Crystal	Space group	Case	Theory	Result	experiment
NaMnP	P4/nmm	-	GGA-PBEsol	formation energy from the elements -0.46 eV per atom	-
RuAsP	Pmn2₁	-2.25% uniaxial strain along [001], other dimensions held	GW (G0W0@PBE)	calculated band gap 0.86 eV	unstrained RuAsP (phase not stated): optical gap 0.8 eV (298 K, approximate, sintered powder, diffuse reflectance)